DFT results

1. orthorhombic Cs₂NaGdHF₅ (0 0 1) [Amm2, #38]: r2SCAN meta-GGA surface formation energy 0.36 J m⁻²